formula  space group  case  theory  remark  result
4H-SiC  P6_3mc  C_{i}–N_{i}, 4H, q = -1, C site (4 × Si at 1.89 Å)  DFT-r2SCAN  such values missed their lab check; the frozen core may make Si's shifts 10 to 20% too large  initial-state Si 2p BE shift vs. pristine bulk (one atom, 1.3 Å from defect center) -1.30 eV; initial-state Si 2p BE shift vs. pristine bulk (one atom, 2.3 Å from defect center) -0.78 eV; initial-state Si 2p BE shift vs. pristine bulk (one atom, 2.5 Å from defect center) -0.80 eV; initial-state Si 2p BE shift vs. pristine bulk (one atom, 2.8 Å from defect center) -0.63 eV; initial-state Si 2p BE shift vs. pristine bulk (one atom, 3.0 Å from defect center) -0.67 eV; initial-state Si 2p BE shift vs. pristine bulk (one atom, 3.1 Å from defect center) -0.04 eV
diamond cubic Si  Fd-3m  As_{Si}–C_{i}, charge state +1  DFT-r2SCAN  such values missed their lab check; one k-point can split like atoms by about 0.3 eV; the frozen core may make Si's shifts 10 to 20% too large  initial-state Si 2p BE shift vs. pristine bulk (one atom, 3.3 Å from defect center) 0.11 eV; initial-state Si 2p BE shift vs. pristine bulk (one atom, 3.4 Å from defect center) 0.49 eV; initial-state Si 2p BE shift vs. pristine bulk (one atom, 3.6 Å from defect center) 0.44 eV; initial-state Si 2p core-level binding-energy shift relative to the perfect crystal (single atom 3.8 Å from the defect center, lower value of the 2 inequivalent sites at that distance) 0.17 eV; Si 2p BE shift vs. defect-free bulk in the initial-state approximation (single atom 3.8 Å from the defect centre, higher-valued of 2 environments at this distance) 0.65 eV; initial-state Si 2p BE shift vs. pristine bulk (one atom, 3.9 Å from defect center) 0.20 eV